{"compound": "magnesium and hafnium co-doped GaN, rocksalt phase, at 4.17% and 4.17% of the cation sites, respectively", "system": "no applied stress, one SQS realization with cell contents Ga44Mg2Hf2N48", "method": "r2SCAN+rVV10", "effective coordination number of gallium": 5.9, "mean bond length around Ga [Å]": 2.109, "effective coordination number of hafnium": 6.0, "mean bond length around Hf [Å]": 2.168, "effective coordination number of magnesium": 6.0, "mean bond length around Mg [Å]": 2.189}
{"compound": "planar-constrained hexagonal h-GaN with 16.7% of the cations replaced by Lu", "system": "lattice-matched in plane to wurtzite (0001), biaxially strained by 0%, one SQS supercell (Ga40Lu8N48)", "method": "r2SCAN+rVV10", "effective coordination number of gallium": 3.1, "mean bond length around Ga [Å]": 1.859, "effective coordination number of lutetium": 4.2, "mean bond length around Lu [Å]": 2.133, "effective coordination number of nitrogen": 2.9, "mean bond length around N [Å]": 1.878}